Calculated properties

* Ir-Ga compound Ir₃Ga₅ (space group P4̄n2): r2SCAN formation energy per atom -0.52 eV/atom
* erbium platinum silicide (ErPt₂Si) (space group Pnma), (100) surface plane: r2SCAN work function 2.95 eV